Simulation summary

## gaseous Sb2, name: diantimony
ωB97X-D3(BJ) results
charge on each antimony atom by Hirshfeld partitioning: 0.00 e